Computed values

r2SCAN meta-GGA run on amorphous InGaZnO4 of low density (4.75 g/cm³), Ga atom (bonded to 4 O; 3.39 Å from the defect) at an O vacancy holding two H (charge 0; as two H on metals; the missing O was bonded to 1 Ga and 2 Zn; nearest metals Ga at 1.8 Å, Zn at 2.0 Å, Zn at 2.8 Å, In at 2.9 Å and Ga at 3.7 Å) (remark: not checked against measurements; a learned potential made the glass; with the core hole its sign may differ) finished: Ga 1s binding energy shift without final-state effects, relative to the Ga average in the defect-free film = 0.38 eV, Ga 1s binding energy shift without final-state effects, relative to the same atom in the absence of the defect = -0.28 eV